* hydroxylated monoclinic ZrO2(-111), with 4.5 bridging OH per nm², reaction O-H* + MoOF4 → O-MoOF3* + HF, 1.33 nm² cell, gas at 10 Pa: transition-state theory on optB88-vdW//r²SCAN+rVV10 (remark: r2SCAN+rVV10 missed its lab check on sticking probabilities; a lower path may exist; includes a rearrangement of the surface) Arrhenius activation energy for reaction from the adsorbed state (250 °C) 0.71 eV, lg(k/s⁻¹) for the reaction starting from the adsorbed state, 250 °C 6.0
* SiOCH, modeled as methylated amorphous SiO2 with 2.8 Si-CH3 and 1.4 OH per nm², reaction O-H* + Si(nPr)(OMe)3 → O-Si(nPr)(OMe)2* + MeOH (Si(nPr)(OMe)3 = trimethoxy(propyl)silane), at a gas pressure of 10 Pa, in a 1.45 nm² simulation cell: transition-state theory on HSE06-D3(BJ)//r²SCAN+rVV10 (remark: r2SCAN+rVV10 missed its lab check on sticking probabilities; one patch of a glass that a learned potential made; the saddle covers only part of the step; the slab may have a lower form) Arrhenius activation energy for reaction from the adsorbed state (250 °C) 1.26 eV, lg(k/s⁻¹) for the reaction starting from the adsorbed state, 250 °C -1.5, log10 kr (reverse reaction, kr in s⁻¹) at 250 °C -3.0, decadic logarithm of the reaction probability per incident molecule at 250 °C -11.4
* amorphous Al2O3 surface with an OH density of 7.2 nm⁻², reaction [C5H7O2]* + Mo(C6H6)2 → [C5H7O2]Mo(C6H6)* + C6H6 at a full inhibitor layer of acetylacetone (enol) (bound by Hacac + OH* → C5H7O2* + H2O; 3.6 per nm²), at a gas pressure of 10 Pa, in a 1.11 nm² simulation cell: transition-state theory on HSE06-D3(BJ)//r²SCAN+rVV10 (remark: not checked against measurements; from a constrained structure, not a true saddle; one patch of a glass that a learned potential made; the slab has a lower form; the top may be a constrained point on the way into the layer; the true top may be higher; with estimated vibrations) Arrhenius activation energy for reaction from the adsorbed state (250 °C) 2.15 eV, lg(k/s⁻¹) for the reaction starting from the adsorbed state, 250 °C -7.3
* bare (0001) face of ruthenium, reaction Ru(EtCp)2 → C14H17Ru* + H* (by C-H scission; Ru(EtCp)2 = bis(ethylcyclopentadienyl)ruthenium) at a full inhibitor layer of trimethylamine (bound by NMe3 → C3H8N* + ½ H2; 3.2 per nm²), at a gas pressure of 10 Pa, in a 1.57 nm² simulation cell: transition-state theory on r²SCAN+rVV10 (remark: not checked against measurements; an unconfirmed saddle; with estimated vibrations) Arrhenius activation energy for reaction from the adsorbed state (250 °C) 0.93 eV, log10 A (s⁻¹), reaction from the adsorbed state, 250 °C 12.8, lg(k/s⁻¹) for the reaction starting from the adsorbed state, 250 °C 3.8, log10 kr (reverse reaction, kr in s⁻¹) at 250 °C 6.1, decadic logarithm of the reaction probability per incident molecule at 250 °C -7.5
* amorphous HfO2 surface with an OH density of 6.7 nm⁻², reaction O-H* + HfCl4 → O-HfCl3* + HCl at a full inhibitor layer of (dimethylamino)trimethylsilane (bound by SiMe3(NMe2) + H* → SiC3H9* + C2H7N; 2.5 per nm²), less one molecule per cell,, at a gas pressure of 10 Pa, in a 1.19 nm² simulation cell: transition-state theory on rev-vdW-DF2//r²SCAN+rVV10 (remark: not checked against measurements; from a constrained structure, not a true saddle; one patch of a glass that a learned potential made; the products lie above the transition state; with estimated vibrations) Arrhenius activation energy for reaction from the adsorbed state (250 °C) 1.29 eV, lg(k/s⁻¹) for the reaction starting from the adsorbed state, 250 °C 0.7, decadic logarithm of the reaction probability per incident molecule at 250 °C 0.0
* clean TiN(100) surface, reaction [C4H4N]* + Ru(tmm)(CO)3 → [C4H4N]Ru(tmm)(CO)2* + CO (Ru(tmm)(CO)3 = tricarbonyl(trimethylenemethane)ruthenium) at a full inhibitor layer of pyrrole (bound by pyrrole → C4H4N* + ½ H2; 3.9 per nm²), less one molecule per cell,, at a gas pressure of 10 Pa, in a 1.78 nm² simulation cell: transition-state theory on r²SCAN+rVV10 (remark: not checked against measurements; an unconfirmed saddle; with estimated vibrations) Arrhenius activation energy for reaction from the adsorbed state (250 °C) 1.71 eV, log10 A (s⁻¹), reaction from the adsorbed state, 250 °C 13.1, lg(k/s⁻¹) for the reaction starting from the adsorbed state, 250 °C -3.4, log10 kr (reverse reaction, kr in s⁻¹) at 250 °C 11.1, decadic logarithm of the reaction probability per incident molecule at 250 °C -9.7
* amorphous TiO2 surface with an OH density of 4.1 nm⁻², reaction C4H12NOSi* + H2 → C4H13NOSi + H* at a full inhibitor layer of bis(dimethylamino)dimethylsilane (bound by SiMe2(NMe2)2 + H* → SiC4H12N* + C2H7N; 2.0 per nm²), at a gas pressure of 10 Pa, in a 1.46 nm² simulation cell: transition-state theory on r²SCAN+rVV10 (remark: this method missed its lab check on layers' densities and losses; one patch of a glass that a learned potential made) Arrhenius activation energy for reaction from the adsorbed state (250 °C) 1.68 eV, log10 A (s⁻¹), reaction from the adsorbed state, 250 °C 11.5, lg(k/s⁻¹) for the reaction starting from the adsorbed state, 250 °C -4.7, log10 kr (reverse reaction, kr in s⁻¹) at 250 °C 12.0, −kB d ln k_des/d(1/T) of the gaseous product at 250 °C 0.93 eV, log10 of the prefactor of desorption of the gaseous product in s⁻¹ at 250 °C 18.7
* bare (110) face of molybdenum, reaction MoCl5 → MoCl4* + Cl* at a full inhibitor layer of butanal (bound by butanal → C4H7O* + ½ H2; 5.9 per nm²), less one molecule per cell,, at a gas pressure of 10 Pa, in a 1.54 nm² simulation cell: transition-state theory on optB88-vdW//r²SCAN+rVV10 (remark: not checked against measurements; each molecule is taken to wait as the bound ion; from a constrained structure, not a true saddle; the adsorbed precursor is ionized, so this holds only at about one per cell; the inhibitors move aside, over an unknown barrier; the top may be a constrained point on the way into the layer; with estimated vibrations) Arrhenius activation energy for reaction from the adsorbed state (400 °C) 1.46 eV, lg(k/s⁻¹) for the reaction starting from the adsorbed state, 400 °C 1.4, log10 of forward reaction events per site per second at 400 °C, disregarding the reverse reaction 0.0